First-principles data

[r²SCAN] chalcopyrite magnesium silicon arsenide: strongest infrared line = 392 cm-1, strongest infrared line's intensity = 449 km/mol, total infrared intensity = 1270 km/mol, highest polar longitudinal frequency = 415 cm-1
[r²SCAN+rVV10 and HSE06] YbOCl (R-3m): strongest infrared line = 396 cm-1, strongest infrared line's intensity = 820 km/mol, total infrared intensity = 1188 km/mol, highest polar longitudinal frequency = 534 cm-1
[r²SCAN+rVV10 and r²SCAN] Tl2PbZrS4 (C2/c): strongest infrared line = 249 cm-1, strongest infrared line's intensity = 831 km/mol, total infrared intensity = 5604 km/mol, highest polar longitudinal frequency = 317 cm-1
[r²SCAN and HSE06] NaMnP (P4/nmm): strongest infrared line = 284 cm-1, strongest infrared line's intensity = 432 km/mol, total infrared intensity = 684 km/mol, highest polar longitudinal frequency = 333 cm-1
[r²SCAN] Ca2Sn3O8 (C2/m): strongest infrared line = 390 cm-1, strongest infrared line's intensity = 1527 km/mol, total infrared intensity = 7950 km/mol, highest polar longitudinal frequency = 661 cm-1
[r²SCAN] scheelite-type potassium periodate: strongest infrared line = 851 cm-1, strongest infrared line's intensity = 583 km/mol, total infrared intensity = 1512 km/mol, highest polar longitudinal frequency = 884 cm-1
[r²SCAN+U and HSE06] NiMnO2(OH) (Cmc21): strongest infrared line = 2911 cm-1, strongest infrared line's intensity = 3272 km/mol, total infrared intensity = 6197 km/mol, highest polar longitudinal frequency = 3030 cm-1
[r²SCAN] Mg2(SeO3)F2 (Pnma): strongest infrared line = 750 cm-1, strongest infrared line's intensity = 563 km/mol, total infrared intensity = 3411 km/mol, highest polar longitudinal frequency = 866 cm-1